| Crystal | System | Theory | Remark | Harmonic wavenumber of the band's lowest mode [cm-1] | Harmonic wavenumber of the band's highest mode [cm-1] | Harmonic wavenumber (as seen by a field normal to the surface) [cm-1] | Harmonic wavenumber (as seen by a field parallel to the surface) [cm-1] |
|---|---|---|---|---|---|---|---|
| α-cristobalite SiO2(101) with 4.9 single silanols per nm² | band of the O-H stretch of OH bonded to Si (2 modes per cell) at the reacting site after the step O-SiMe3* + WF6 → O-WF5* + SiMe3F (earlier: SiMe3(NMe2) binds at O-H and loses NMe2 as HNMe2), 1.6 nm² cell | r2SCAN+rVV10 | such values missed their lab check in r2SCAN+rVV10; the product may have lower forms | 3806 | 3837 | 3833 | 3807 |